DFT results

Compound	Space group	System	Method	Remark	top zone-centre optical mode [cm^-1]
rhombohedral LiYS2	R-3m, rhombohedral	-	GGA-PBEsol	without LO-TO splitting	308
orthorhombic iron monoboride	Cmcm, orthorhombic	-	vdW-DF2	without LO-TO splitting	721
rhombohedral Sb2S2Se	R-3m, rhombohedral	-2.25% (0001) biaxial strain	PET-MAD-S 1.6+D3(BJ) (machine-learned potential)	without LO-TO splitting	299
tetragonal Na2LiTaS4	P-42m, tetragonal	-	GGA-PBEsol	without LO-TO splitting	443
TiTaCu2	Pmmm	-	GGA-PBEsol	without LO-TO splitting	269
Co5Ir	C2/m	-	r²SCAN	doubtful; without LO-TO splitting	284
Ca2In3GaTe8	Pm	-	GGA-PBEsol	without LO-TO splitting	212
Au5Cu	P4/mmm	-	GGA-PBEsol	without LO-TO splitting	200
A15 Ta3Au	Pm-3n, cubic	-0.5% (001) biaxial strain	EAM (force field)	without LO-TO splitting	201
Na3TeF	Pm-3m	at 4 GPa	r²SCAN	without LO-TO splitting	310
cubic TaRuBi	F-43m, cubic	-	GGA-PBEsol	without LO-TO splitting	213
trigonal Pb6SSe4Te	P3m1, trigonal	-	PET-OMat-S (machine-learned potential)	without LO-TO splitting	190
tetragonal xenon(II) chloride	I4/mmm, tetragonal	-	rVV10	without LO-TO splitting	437
tetragonal Ir5Ni	P4/mmm, tetragonal	-	HSE	without LO-TO splitting	270
monoclinic SbSeCl	C2/m, monoclinic	-	rVV10	without LO-TO splitting	208
Sc3Bi2Se	Immm	-	HSE	without LO-TO splitting	226